Simulation summary

Q: What does PBE0-D3(BJ) on r2SCAN+rVV10 geometries give for the reaction La-O + H2S → La-SH + H-O of one molecule with one La-O bond in a-La$_2$Si$_2$O$_7$ (a single bond of length 2.41 Å selected for low TS energy, target La bound to 7 O, departing O bound to 1 Si plus 2 La at 97° and 121° from the bond) (remark: not checked against measurements; a learned potential made the glass; other bonds change too; the search is unsure in glasses with a metal)?
A: The ΔE(free molecule + empty glass → pre-reaction complex) is -0.65 eV.

Task: estimate the r2SCAN+rVV10 result for the reaction In-O + H2 → In-H + H-O of one molecule with one In-O bond in amorphous InGaZnO4 (at one 2.19 Å bond picked as typical, with the attacked In bonded to 6 O, and the leaving O to 4 In at angles of 108°, 112° and 139° to the bond) (remark: not checked against measurements; a learned potential made the glass; the search is unsure in glasses with a metal).
Answer: ΔE(free molecule + empty glass → pre-reaction complex) 0.66 eV

Q: What does r2SCAN on r2SCAN+rVV10 geometries give for the reaction Si-O + H2S → Si-SH + H-O of one molecule with one Si-O bond in amorphous SiO2 with one OH group to six Si (modelled as Si36O75H6) (at one 1.59 Å bond picked as typical, with the attacked Si bonded to 4 O, and the leaving O to 2 Si at an angle of 172° to the bond) (remark: not checked against measurements; the glass is a bond-switching model)?
A: The ΔE(free molecule + empty glass → pre-reaction complex) is 0.60 eV.

Task: estimate the PBE0-D3(BJ) on r2SCAN+rVV10 geometries result for the reaction Si-CH3 + HBr → Si-Br + CH4 of one molecule with one Si-CH3 bond in a-SiC:H (42 at.% H, Si$_{40}$C$_{44}$H$_{60}$) (one site picked for a low TS, d(Si–C) = 1.88 Å, CN(attacked Si) = 4 C, CN(leaving C) = 3 H + 1 Si, angles to the bond at C = 106°, 108°, 120°) (remark: not checked against measurements; the glass is a bond-switching model).
Answer: ΔE(free molecule + empty glass → pre-reaction complex) 0.39 eV

Task: estimate the PBE0-D3(BJ) on r2SCAN+rVV10 geometries result for the reaction Al-O + HBr → Al-Br + H-O of one molecule with one Al-O bond in a-Al$_3$O$_3$N (one representative 1.84 Å bond, attacked Al coordinated by 4 O and 1 N, leaving O by 3 Al at 95° and 122° to that bond) (remark: not checked against measurements; a learned potential made the glass; other bonds change too; the search is unsure in glasses with a metal).
Answer: ΔE(free molecule + empty glass → pre-reaction complex) 3.54 eV

Q: What does PBE0-D3(BJ) on r2SCAN+rVV10 geometries give for the reaction Si-O + HCl → Si-Cl + H-O of one molecule with one Si-O bond in low-density SiO$_2$ glass (single 1.62 Å bond picked for low TS energy, attacked Si 4-fold coordinated by O, leaving O 2-fold coordinated by Si, bond angle at that O 123°) (remark: not checked against measurements; the glass is a bond-switching model)?
A: The ΔE(free molecule + empty glass → pre-reaction complex) is -0.36 eV.

Q: What does r2SCAN on r2SCAN+rVV10 geometries give for the reaction B-N + HBr → B-Br + H-N of one molecule with one B-N bond in SiBCN glass (H atomic fraction 8%, model stoichiometry Si$_{28}$B$_{24}$N$_{54}$C$_8$H$_{10}$) (attack on the B of one BN3 unit, at a 1.47 Å bond selected for a low-lying product, leaving N shared by 3 B at 96° and 118° to that bond) (remark: not checked against measurements; the glass is a bond-switching model; this glass's gap and easiest reactions may be those of defects)?
A: The ΔE(free molecule + empty glass → pre-reaction complex) is 0.01 eV.

Q: What does r2SCAN+rVV10 give for the reaction B-O + HBr → B-Br + H-O of one molecule with one B-O bond in amorphous Si$_{28}$B$_6$P$_4$O$_{75}$ (BPSG, 3 B : 2 P : 14 Si) (breaking one 1.35 Å bond picked to give a low-energy product, where the target B has 3 bonds to O and the outgoing O has 1 to B and 1 to Si, meeting at 134°) (remark: not checked against measurements; the glass is a bond-switching model)?
A: The ΔE(free molecule + empty glass → pre-reaction complex) is 0.12 eV.

Q: What does r2SCAN on r2SCAN+rVV10 geometries give for the reaction S-S + HBr → S-Br + H-S of one molecule with one S-S bond in a-GeS$_2$ (d(S–S) = 2.05 Å, site selected for a low-lying TS, attacked S (1 S + 1 Ge), leaving S (1 S + 1 Ge, at 101° to the bond)) (remark: not checked against measurements; a learned potential made the glass)?
A: The ΔE(free molecule + empty glass → pre-reaction complex) is -0.16 eV.

Q: What does r2SCAN+rVV10 give for the reaction Si-O + H2 → Si-H + H-O of one molecule with one Si-O bond in a-MgSiO$_3$ (at one 1.56 Å bond between the attacked Si (bonded to 4 O) and the leaving O (bonded to 1 Si and 1 Mg, bond angle 144°), selected for its low transition state) (remark: not checked against measurements; a learned potential made the glass; the search is unsure in glasses with a metal)?
A: The ΔE(free molecule + empty glass → pre-reaction complex) is -0.14 eV.

Task: estimate the r2SCAN on r2SCAN+rVV10 geometries result for the reaction Ga-O + H2S → Ga-SH + H-O of one molecule with one Ga-O bond in a-Ga$_2$O$_3$ (one site selected for a low-lying transition state and product, d(Ga–O) = 1.79 Å, ∠Ga–O–Ga = 103°, attacked Ga with 4 O neighbors, leaving O with 2 Ga) (remark: not checked against measurements; a learned potential made the glass; the search is unsure in glasses with a metal).
Answer: ΔE(free molecule + empty glass → pre-reaction complex) 0.43 eV

Task: estimate the PBE0-D3(BJ) on r2SCAN+rVV10 geometries result for the reaction Si-O + HCl → Si-Cl + H-O of one molecule with one Si-O bond in Si$_{44}$O$_{66}$ model of amorphous SiOₓ with x = 1.5 (at one Si–O bond (1.66 Å) chosen for its low-lying transition state, where the attacked Si has 3 O and 1 Si neighbors and the leaving O has 2 Si neighbors and a bond angle of 121°) (remark: not checked against measurements; the glass is a bond-switching model).
Answer: ΔE(free molecule + empty glass → pre-reaction complex) -0.07 eV

Q: What does r2SCAN+rVV10 give for the reaction Zn-O + H2 → Zn-H + H-O of one molecule with one Zn-O bond in amorphous ZnSnO3 (at one 2.07 Å bond picked as typical, with the attacked Zn bonded to 4 O, and the leaving O to 3 Zn and 1 Sn at angles of 80°, 109° and 125° to the bond) (remark: not checked against measurements; a learned potential made the glass; other bonds change too; the search is unsure in glasses with a metal; the energy may include a settling of the glass)?
A: The ΔE(free molecule + empty glass → pre-reaction complex) is 0.59 eV.

Task: estimate the r2SCAN on r2SCAN+rVV10 geometries result for the reaction Ge-Se + CH3OH → Ge-OCH3 + H-Se of one molecule with one Ge-Se bond in a-GeSe (at one 2.41 Å bond picked for a low transition state and for a low product, with the attacked Ge bonded to 1 Se and 3 Ge, and the leaving Se to 2 Ge at an angle of 113° to the bond) (remark: not checked against measurements; a learned potential made the glass).
Answer: ΔE(free molecule + empty glass → pre-reaction complex) -0.38 eV

Task: estimate the PBE0-D3(BJ) on r2SCAN+rVV10 geometries result for the reaction Se-Se + HBr → Se-Br + H-Se of one molecule with one Se-Se bond in a-GeSe$_2$ (typical single bond, r = 2.35 Å, attacked Se (1 Se, 1 Ge), leaving Se (1 Se, 1 Ge, 91° to the bond)) (remark: not checked against measurements; a learned potential made the glass; includes a lasting rearrangement of the glass).
Answer: ΔE(free molecule + empty glass → pre-reaction complex) -0.37 eV

Task: estimate the PBE0-D3(BJ) on r2SCAN+rVV10 geometries result for the reaction Hf-O + H2S → Hf-SH + H-O of one molecule with one Hf-O bond in a-HfO$_2$ (single 2.12 Å bond picked for low TS energy, attacked Hf 7-fold coordinated by O, leaving O 3-fold coordinated by Hf with its other bonds at 103° and 141° to this one) (remark: not checked against measurements; a learned potential made the glass; other bonds change too; the search is unsure in glasses with a metal).
Answer: ΔE(free molecule + empty glass → pre-reaction complex) 0.16 eV